Computed values

* trigonal U<sub>2</sub>La<sub>2</sub>O<sub>9</sub> [P-3m1]: r²SCAN formation energy ΔE<sub>cp</sub> relative to the most competing phases 29 meV per atom
* trigonal FeOF (iron oxyfluoride) [P31m]: r2SCAN+U formation energy ΔE<sub>cp</sub> relative to the most competing phases 50 meV per atom
* orthorhombic CoSi<sub>2</sub>O<sub>5</sub> [Cccm]: r2SCAN+U formation energy ΔE<sub>cp</sub> relative to the most competing phases 35 meV per atom
* trigonal NaI<sub>7</sub>O<sub>18</sub> [P3]: r2SCAN+rVV10 formation energy ΔE<sub>cp</sub> relative to the most competing phases 38 meV per atom
* CuMgMn3Ti3O12 [P1]: r²SCAN formation energy ΔE<sub>cp</sub> relative to the most competing phases 48 meV per atom
* rhombohedral Mo<sub>4</sub>TiB<sub>15</sub> [R3m]: GGA-PBE formation energy ΔE<sub>cp</sub> relative to the most competing phases 60 meV per atom, electronic density of states at the Fermi level N(E<sub>F</sub>) 0.24 per eV per atom
* tetragonal Mn<sub>2</sub>Na<sub>11</sub>I<sub>4</sub>Cl<sub>11</sub> [I-4m2]: r2SCAN+U+rVV10 formation energy ΔE<sub>cp</sub> relative to the most competing phases 50 meV per atom
* AtIBr [P-1]: r2SCAN+rVV10 formation energy ΔE<sub>cp</sub> relative to the most competing phases 60 meV per atom